First-principles data

Task: estimate the r²SCAN result for an O vacancy defect in alpha-Al₂O₃ (charge state -2) (remark: leaves out electrons in basins with no nucleus).
Answer: Bader charge of one Al atom 1.1 Å from the defect center 2.06 e, Bader charge of one Al atom 1.8 Å from the defect center 2.45 e, Bader charge of one Al atom 1.9 Å from the defect center 1.24 e, Bader charge of one Al atom 2.0 Å from the defect center 2.24 e, mean QTAIM charge q(O) of 2 atoms 2.6 Å from the centre of the defect -1.69 e and mean QTAIM charge q(O) of 4 atoms 2.7 Å from the centre of the defect -1.69 e